First-principles data

- Ba-doped polar orthorhombic ZrO₂ (Pca2₁) with Ba on 6.25% of cation sites and charge-compensating vacancies on 3.12% of O sites, -2% biaxial strain relative to the polar phase's (001) plane, lowest-energy orientation for this phase, one Zr₃₀Ba₂O₆₂ SQS cell: r2SCAN+rVV10 mean Ba charge state from Bader partitioning, positive for electron loss 1.54 e, mean Zr charge state from Bader partitioning, positive for electron loss 2.67 e, mean O charge state from Bader partitioning, positive for electron loss -1.34 e
- W(110) with adsorbed Si(CH₃)₃(OH): rev-vdW-DF2 (remark: this method missed its lab check) Ead (negative = bound) -1.06 eV, formation energy (gas-phase reference states: CH₄, SiH₄, H₂O, H₂) -1.22 eV
- ZrSiO₄ glass, one H2O molecule, lowest-energy interstitial site of one cell, centre 2.35 Å from the nearest pristine host atom, shortest contact with the host H···O 1.55 Å, static configuration: r2SCAN+rVV10 (remark: a learned potential made the glass; for the intact gas, which may also react with the glass) Bader charge q_mol of the molecule -0.01 e, maximum bond length in the molecule 1.001 Å, max. glass-atom displacement 0.40 Å, host strain energy 0.48 eV
- zinc-blende GaAs (space group F-43m), N on As's site next to interstitial H, charge 0, spin 1/2, about C3v symmetry, nucleus: As with 4 Ga at 2.45 Å, 6.08 Å from the atom with the most spin, mean of 3 alike: DD-PBE0 on HSE06 geometries (remark: the isotropic part lacks core polarization) ⁷⁵As isotropic hyperfine coupling constant a_iso 58.3 MHz, ⁷⁵As dipolar hyperfine coupling A_dip (A∥ = A_iso + 2A_dip) 6.27 MHz
- Ta-O bond breaking by HF(aq) in Ta₂O₅ modeled as a TaO(OH)₂-OTaO(OH)₂ cluster, +1 explicit H₂O, etchant 1 mol/L, metal coordinates the incoming group first: ωB97M-V/C-PCM//B3LYP-D4 (remark: this method missed its lab check; includes the metal's uptake of water; the metal may hold too few waters; forms with a further bridge, which can be much lower, were left out) reactant-complex free energy at 25 °C, referenced to the free reactants -32.4 kJ/mol, ΔG at 25 °C from the separated reactants to the first transition state (Ta–F bond formation with hydrogen transfer) -19.7 kJ/mol, ΔG(separated reactants → intermediate) at 25 °C, with the bond still intact and a new ligand other than water on the metal -97.1 kJ/mol, ΔG of TS2 vs. separated reactants (Ta–O cleavage, 25 °C) -31.5 kJ/mol, relative Gibbs energy of the post-reaction complex (25 °C, separated reactants as zero) -18.4 kJ/mol
- the fourth transition state in the aqueous cleavage of the Si-Si bond of Si(SiH3)2F-SiH3 (a cluster model of silicon) by NH2O⁻, 3 further explicit waters, etchant at 1 mol/L, associative path; at this point: H transfer: ωB97M-V/SMD//B3LYP-D4 intrinsic atomic orbital partial charge on the central silicon atom 1.14 e, charge of the departing Si atom in the intrinsic atomic orbital basis -0.06 e
- beta-gallium(III) oxide, Zn_{Ga}, Ga tetrahedral site, q = -1: r2SCAN + T-matrix (remark: not checked against measurements; the defect's scattering is probably a little low; a charged defect's resonance can depend on the cell's size) f_res,min from the phonon scattering phase shifts, sharp or broad resonance 5.8 THz
- gas-phase oxidative addition Cu(hfac) + CH3OH → CuH(CH3O)(hfac), hfac: hexafluoroacetylacetonate: PW6B95-D3(BJ)//ωB97X-D3(BJ) (remark: the same calculation in ωB97M-V missed its lab check on transition metals' reaction enthalpies; a species has a lower, rearranged form) enthalpy change of the reaction at 298 K 121.8 kJ/mol
- baddeleyite (zirconium dioxide), Ge_{Zr}–Sr_{Zr} complex, charge -1, spin 1/2, about C1 symmetry, nucleus: O with 1 Ge at 1.85 Å, 1 O at 2.12 Å, 1 Zr at 2.17 Å and 1 Sr at 2.54 Å, 2.12 Å from the atom with the most spin: r2SCAN on HSE06 geometries (remark: this charge is never the stable one; in a test radical the isotropic part was over 25% off the all-electron value) a_iso(¹⁷O) -86.7 MHz, anisotropic ¹⁷O hyperfine coupling constant b (A∥ = a + 2b) -74.9 MHz
- the aqueous cleavage of the Si-O bond of Si(OSiH3)(OH)2-OSiH3 (a cluster model of SiO2) by water, 2 further explicit waters, in pure water, associative path: ωB97M-V/C-PCM//B3LYP-D4 (remark: this method missed its lab check; in ωB97M-V/SMD it lies below a neighboring minimum, so is no barrier from that side) G_rel of the 2nd TS (H transfer, 25 °C, reference: reactants at infinite separation) 91.9 kJ/mol, Gibbs free energy of the third transition state (Si–O cleavage with 2 H transfers) relative to the separated reactants at 25 °C 97.7 kJ/mol
- rutile stannic oxide (space group No. 136), Ga_{Sn}–In_{Sn} complex, charge -1, spin 1/2, about Cs symmetry, nucleus: In with 6 O at 2.11 to 2.28 Å, part of the defect, 2.28 Å from the atom with the most spin: HSE06 (remark: the isotropic part lacks core polarization) smallest-magnitude principal value of the ¹¹⁵In hyperfine tensor -52.1 MHz, indium-115 hyperfine tensor eigenvalue with the second-largest absolute value -52.8 MHz, A(¹¹⁵In) principal value (largest in magnitude) -58.6 MHz
- the gas-phase dissociative electron attachment e⁻ + Ti(vinyl)(NMe2)3 → Ti(vinyl)(NMe2)2 + NMe2⁻: PBE0-D3(BJ)//ωB97X-D3(BJ) (remark: not checked against measurements) reaction threshold energy from thermochemistry at 0 K 2.90 eV
- Ge–O scission by HF₂⁻(aq) in the Ge(OH)₃-OSiH₃ cluster representing the oxide of SiGe, 2 extra explicit H2O, [etchant] = 1 M, associative pathway: ωB97M-V/C-PCM//B3LYP-D4 (remark: this method missed its lab check) ΔG‡ at 25 °C (maximum rise in G from the reactants or any prior minimum) 34.1 kJ/mol, log10 of the Eyring rate constant per bond (s⁻¹) at 25 °C and 1 M etchant 6.8
- the reaction Ta(CH3OH)(CH3O)3N* → Ta(CH3O)3N* + CH3OH* on N-terminated ε-TaN(10-11): harmonic transition-state theory on rev-vdW-DF2 (remark: this method missed its lab check on barriers) log10 kf(200 °C) in s⁻¹ 11.6, log10 kf(300 °C) in s⁻¹ 12.1, log10 kf(400 °C) in s⁻¹ 12.5, log10 of the backward rate constant in site⁻¹ s⁻¹ at 300 °C and unit coverages 3.8
- TaC (space group Fm-3m), interstitial P, most stable site, P takes a site of C and pushes that atom out, P next to 1 C, host C displaced off the lattice sites: r2SCAN minimum P-C distance 1.82 Å, d(P–V_C) with the vacancy at the nearest ideal C site 0.21 Å
- alpha-quartz SiO2 (space group P3221), C on Si's site next to interstitial Na, charge 0, spin 1/2, about C1 symmetry, nucleus: O with 1 C at 1.38 Å, 1 Si at 1.65 Å and 1 Na at 2.28 Å, 1.38 Å from the atom with the most spin: r2SCAN on HSE06 geometries (remark: in a test radical the isotropic part was over 25% off the all-electron value) a_iso(¹⁷O) -20.0 MHz, anisotropic ¹⁷O hyperfine coupling constant b (A∥ = a + 2b) -15.4 MHz